Crystal; Space group; System; Method; Result; measured
W2C; -; (11-20) film, about 10 Å thick, with V for the outermost W; HSE06; net magnetization 0.24 μB/atom; -
tetragonal Co₅Ga₄Mn (110) surface; P4/mmm, tetragonal; 8.0 Å film; HSE06; "density of electronic states g(E) within roughly 0.2 eV on either side of the Fermi level 0.244 states/eV per atom; degree of spin polarisation around EF 11.17 %; highest spin moment of any atom 4.014 μ_B"; -
chalcopyrite As₂CdGe; -; Sr substituting for Cd, 1 in 8; HSE12s; "calculated largest gap near EF 0.526 eV; calculated energy gap between occupied and unoccupied states 0.526 eV"; undoped As2CdGe (I-42d): band gap = 0.53 eV
HfZr4C4N; I4/mmm; (110) surface, 7.0 Å film; r²SCAN; density of electronic states g(E) within roughly 0.2 eV on either side of the Fermi level 0.193 states/eV per atom; -